First-principles data

[r²SCAN] RbSrBi (P4/nmm): E_compound − E_competing phases = 18 meV per atom
[r2SCAN+D4] (PBrCl₂)(POBr₃) (P-1): E_compound − E_competing phases = 24 meV per atom